Crystal & Space group & System & Method & Remark & Result \\
\hline
BeCd$_2$HgTe$_4$ & No. 6 & - & PET-MAD-S 1.6 (machine-learned potential) & - & shear modulus (Hill average) 17.12 GPa; Young's modulus (Hill average) 45.16 GPa \\
Nb$_3$V$_2$N$_5$ & No. 139 & under biaxial strain of -0.5% in the (001) plane & DFT-PBEsol & - & density of states within about 0.2 eV of the Fermi level 0.664 states/eV per atom; spin polarisation near the Fermi level 19.41 %; largest spin moment on one atom 0.727 μB; energy relative to the unstrained cell 1.116 meV/atom; mean in-plane stress, positive in tension -3.444 GPa \\
MgGaAlSe$_4$ & No. 82 & - & DFT-PBEsol & - & calculated band gap 2.23 eV \\
cubic perovskite CaSnO3 & Pm-3m & - & PBE0 & - & calculated smallest direct gap 5.311 eV \\
Zr2TaMoC4 & C2/m & +3% biaxial strain in the (100) plane, other dimensions held & DFT-PBE & - & density of states within about 0.2 eV of the Fermi level 0.399 states/eV per atom; energy relative to the unstrained cell 39.95 meV/atom; mean in-plane stress, positive in tension 17.01 GPa \\
Cs2SnPbBr3Cl3 & Pmmm & - & DFT (LDA) & - & calculated smallest direct gap 0.897 eV \\
ordered Mg$_{0.5}$Zn$_{0.5}$Br$_2$ & No. 65 & - & DFT-PBE & - & density 4.103 g/cm³; mean distance to the nearest neighbour 2.599 Å; lattice constant a 9.240 Å; lattice constant b 9.364 Å; lattice constant c 3.829 Å; mean distance from the Br site to its 3 nearest neighbours 2.697 Å \\
ordered InP$_{0.875}$As$_{0.125}$ & No. 8 & under biaxial strain of -2% in the (010) plane & PET-MAD-S 1.6 (machine-learned potential) & - & volume 25.4 Å³/atom \\
TaMoTe4 & P2/m & - & PET-OMAD-S (machine-learned potential) & doubtful: it includes the strain energy of another functional's geometry & energy of formation -0.20 eV/atom \\
Mg$_2$ZnCl$_6$ & No. 12 & - & optB88-vdW & - & calculated smallest direct gap 4.762 eV \\
rock-salt ScN & No. 225 & - & optB86b-vdW & - & density of states within about 0.2 eV of the Fermi level 0.023 states/eV per atom; shear modulus (Hill average) 164.4 GPa; Young's modulus (Hill average) 390.9 GPa; elastic constant C11 422.5 GPa; elastic constant C12 103.3 GPa; elastic constant C44 167.6 GPa \\
WZrS3Se & P3m1 & - & rev-vdW-DF2 & - & lattice constant a 3.473 Å; lattice constant c 11.95 Å; density 5.991 g/cm³; mean distance to the nearest neighbour 2.516 Å; shortest distance from W to its first shell of neighbours 2.449 Å; longest distance from W to its first shell of neighbours 2.592 Å \\
LuTaO$_4$ & No. 115 & - & DFT (r2SCAN) & - & calculated smallest direct gap 3.097 eV \\
Mg$_7$Ta & No. 225 & - & DFT-PBE & doubtful & density of states within about 0.2 eV of the Fermi level 0.395 states/eV per atom \\
HgZn3S3Te & Cm & -1.5% uniaxial strain along [001] & DFT (r2SCAN) & - & energy relative to the unstrained cell 0.943 meV/atom; uniaxial stress, positive in tension -0.867 GPa \\
B33 CuZr & - & - & DFT-PBE & - & energy of formation -0.15 eV/atom \\